Simulation summary

Crystal; Space group; Case; Theory; Result
ZrWIr₆; P4/mmm; on the lattice of TaWIr6; DFT-r2SCAN; average DOS within approximately ±0.2 eV of the Fermi level 0.332 states/eV per atom
ZrPd₂Zn; I4/mmm; -; MACE-MPA-0 (machine-learned potential); compression modulus 140 GPa